Simulation summary

Compound	Space group	System	Theory	Remark	Result
Sr2Pb3	P4/mbm, no. 127	r2SCAN lattice parameters and atomic positions	HSE06 + Boltzmann transport with a constant mean free path	the same calculation in r2SCAN missed its lab check	ordinary weak-field Hall coefficient at 295 K (negative if electron-like) (field along a) 1.21 ×10⁻¹⁰ m³/C; ordinary weak-field Hall coefficient at 295 K (negative if electron-like) (field along c) 10.3 ×10⁻¹⁰ m³/C; ordinary weak-field Hall coefficient at 295 K (negative if electron-like) (averaged over directions) 4.23 ×10⁻¹⁰ m³/C
L10 TiAl	-	-	r²SCAN + Boltzmann transport with electron-phonon scattering	this method missed its lab check on Hall coefficients for a constant mean free path	ordinary weak-field Hall coefficient at 295 K (negative if electron-like) (field along a) -1.49 ×10⁻¹⁰ m³/C; ordinary weak-field Hall coefficient at 295 K (negative if electron-like) (field along c) -0.275 ×10⁻¹⁰ m³/C; ordinary weak-field Hall coefficient at 295 K (negative if electron-like) (averaged over directions) -1.08 ×10⁻¹⁰ m³/C; phonon-limited Hall mobility at 295 K (from the means over directions) 6.6 cm²/(V s)
ZrCd	P4/nmm, no. 129	r2SCAN lattice parameters and atomic positions	LAK + Boltzmann transport with a constant mean free path	the same calculation in r2SCAN missed its lab check; a component's sign depends on the scattering that is assumed	ordinary weak-field Hall coefficient at 295 K (negative if electron-like) (field along a) 4.29 ×10⁻¹⁰ m³/C; ordinary weak-field Hall coefficient at 295 K (negative if electron-like) (field along c) -0.580 ×10⁻¹⁰ m³/C; ordinary weak-field Hall coefficient at 295 K (negative if electron-like) (averaged over directions) 2.67 ×10⁻¹⁰ m³/C
Zr5CuSn3	P63/mcm, no. 193	r2SCAN lattice parameters and atomic positions	r²SCAN with spin–orbit coupling + Boltzmann transport with a constant relaxation time	the same calculation in r2SCAN missed its lab check on Hall coefficients for a constant mean free path; a component's sign depends on the scattering that is assumed; may not be converged; so anisotropic that a polycrystal's value can lie far from the mean	ordinary weak-field Hall coefficient at 295 K (negative if electron-like) (field along a) -1.15 ×10⁻¹⁰ m³/C; ordinary weak-field Hall coefficient at 295 K (negative if electron-like) (field along c) 3.08 ×10⁻¹⁰ m³/C; ordinary weak-field Hall coefficient at 295 K (negative if electron-like) (averaged over directions) 0.259 ×10⁻¹⁰ m³/C
Th3P4-type La3Se4	-	r2SCAN lattice parameters and atomic positions	r²SCAN + Boltzmann transport with a constant mean free path	this method missed its lab check; without dispersion, so weakly bound layers or chains may lie too far apart	ordinary weak-field Hall coefficient at 295 K (negative if electron-like) -9.77 ×10⁻¹⁰ m³/C
YNiB4	I4/mmm, no. 139	r2SCAN lattice parameters and atomic positions	r²SCAN + Boltzmann transport with a constant relaxation time	this method missed its lab check on Hall coefficients for a constant mean free path; a component's sign depends on the scattering that is assumed	ordinary weak-field Hall coefficient at 295 K (negative if electron-like) (field along a) 2.28 ×10⁻¹⁰ m³/C; ordinary weak-field Hall coefficient at 295 K (negative if electron-like) (field along c) -12.1 ×10⁻¹⁰ m³/C; ordinary weak-field Hall coefficient at 295 K (negative if electron-like) (averaged over directions) -2.52 ×10⁻¹⁰ m³/C
ScRuGe	P-62m, no. 189	r2SCAN lattice parameters and atomic positions	r²SCAN + Boltzmann transport with a constant mean free path	this method missed its lab check; the mean Hall coefficient's sign depends on the scattering that is assumed; the bands' parts of the mean Hall coefficient nearly cancel, so unequal scattering could change even its sign; so anisotropic that a polycrystal's value can lie far from the mean; numerically unsure, as it hardly conducts in one direction	ordinary weak-field Hall coefficient at 295 K (negative if electron-like) (field along a) -6.84 ×10⁻¹⁰ m³/C; ordinary weak-field Hall coefficient at 295 K (negative if electron-like) (field along c) 3.21 ×10⁻¹⁰ m³/C; ordinary weak-field Hall coefficient at 295 K (negative if electron-like) (averaged over directions) -3.49 ×10⁻¹⁰ m³/C
fcc La	Fm-3m	r2SCAN structure	r²SCAN with spin–orbit coupling + Boltzmann transport with a constant mean free path	the same calculation in r2SCAN missed its lab check; the structure isn't fully relaxed; the lattice has imaginary phonons at 295 K in one or more functionals	ordinary weak-field Hall coefficient at 295 K (negative if electron-like) -0.061 ×10⁻¹⁰ m³/C
lacunar spinel GaNb4S8	-	r2SCAN lattice parameters and atomic positions	PBEsol + Boltzmann transport with a constant mean free path	the same calculation in r2SCAN missed its lab check	ordinary weak-field Hall coefficient at 295 K (negative if electron-like) -9.39 ×10⁻¹⁰ m³/C
pyrite-type OsO2	-	r2SCAN lattice parameters and atomic positions	HSE06 + Boltzmann transport with a constant relaxation time	the same calculation in r2SCAN missed its lab check on Hall coefficients for a constant mean free path	ordinary weak-field Hall coefficient at 295 K (negative if electron-like) 2.52 ×10⁻¹⁰ m³/C
LuNi2Si2	I4/mmm, no. 139	r2SCAN lattice parameters and atomic positions	r²SCAN with spin–orbit coupling + Boltzmann transport with a constant relaxation time	the same calculation in r2SCAN missed its lab check on Hall coefficients for a constant mean free path	ordinary weak-field Hall coefficient at 295 K (negative if electron-like) (field along a) 1.24 ×10⁻¹⁰ m³/C; ordinary weak-field Hall coefficient at 295 K (negative if electron-like) (field along c) -1.32 ×10⁻¹⁰ m³/C; ordinary weak-field Hall coefficient at 295 K (negative if electron-like) (averaged over directions) 0.387 ×10⁻¹⁰ m³/C
La3Pd5Si	Imma, no. 74	r2SCAN cell and atomic positions, with b > c > a	r²SCAN + Boltzmann transport with a constant relaxation time	this method missed its lab check on Hall coefficients for a constant mean free path	ordinary weak-field Hall coefficient at 295 K (negative if electron-like) (field along a) -14.5 ×10⁻¹⁰ m³/C; ordinary weak-field Hall coefficient at 295 K (negative if electron-like) (field along b) -6.33 ×10⁻¹⁰ m³/C; ordinary weak-field Hall coefficient at 295 K (negative if electron-like) (field along c) -9.15 ×10⁻¹⁰ m³/C; ordinary weak-field Hall coefficient at 295 K (negative if electron-like) (averaged over directions) -9.99 ×10⁻¹⁰ m³/C